Calculated properties

With LDA, we obtain for a (110) slab of nickel monoboride (NiB) in I4_1/amd (film 4.1 angstroms in thickness) (remark: doubtful: it includes the strain energy of another functional's geometry) a surface formation energy of 2.13 J/m2.